Simulation summary

W (110), bare, bis(cyclopentadienyl)dihydridomolybdenum adsorbed on a full inhibitor layer of butanethiol (bound by BuSH → C4H9S* + ½ H2; 6.1 per nm²), less one molecule per cell,, 1.48 nm² surface unit cell; optB88-vdW//r2SCAN+rVV10 (remark: not checked against measurements; the reference layer relaxed to a lower form); molecular adsorption energy (negative if bound) -0.72 eV
clean (100) surface of TiN, reaction [C2H5S]* + Ru(EtCp)2 → EtCp* + [C2H5S]Ru(EtCp) (Ru(EtCp)2 = bis(ethylcyclopentadienyl)ruthenium) at a full inhibitor layer of diethyl disulfide (bound by Et2S2 → 2 C2H5S*; 2.8 per nm²), 1.78 nm² surface unit cell; optB88-vdW//r2SCAN+rVV10 (remark: not checked against measurements; from a constrained structure, not a true saddle); transition-state energy (relative to the separated reactants) 4.45 eV
a-HfO2 (6.7 OH/nm²), reaction CHO2* + H2O → HCOOH + OH* at a full inhibitor layer of HCOOH (bound by HCOOH + OH* → CHO2* + H2O; 6.7 per nm²), 1.19 nm² surface unit cell; ωB97M-V//r2SCAN+rVV10 (remark: r2SCAN+rVV10 missed its lab check on layers' densities and losses; a higher saddle may lie on the way; an unconfirmed saddle; one patch of a glass that a learned potential made); activation barrier (from the adsorbed state) 1.23 eV; transition-state energy (relative to the separated reactants) 0.50 eV
bare Ru(0001), reaction [C4H7O]* + HfCp2Me2 → Me* + [C4H7O]Hf(C5H5)2Me* (HfCp2Me2 = bis(cyclopentadienyl)dimethylhafnium) at a full inhibitor layer of butanal (bound by butanal → C4H7O* + ½ H2; 3.8 per nm²), 1.57 nm² cell, gas at 10 Pa; transition-state theory on rev-vdW-DF2//r2SCAN+rVV10 (remark: not checked against measurements; with estimated vibrations); Arrhenius activation energy of the reaction from the adsorbed state (250 °C) 0.77 eV; log10 of the rate constant of the reaction from the adsorbed state in s⁻¹ (250 °C) 3.1; log10 of the reverse rate constant in s⁻¹ (250 °C) 1.5; log10 of the forward rate per site in s⁻¹, ignoring the reverse reaction (250 °C) -5.7